Calculated properties

According to one-shot HSE06 on r2SCAN+rVV10 orbitals and geometries, Pmn21-HfO₂ (polar orthorhombic) as a freestanding (110) slab 3 cation layers thick (indices in the a, b, c = 3.4, 5.1, 3.8 Å setting, adsorbate-free) (remark: not checked against measurements; the k-mesh can miss a band edge) has a mean ionization potential (IP) of the top and bottom surfaces of 7.55 eV, a χ (mean of both faces) of 2.25 eV and a computed band gap E_g (counting any surface states) of 5.30 eV.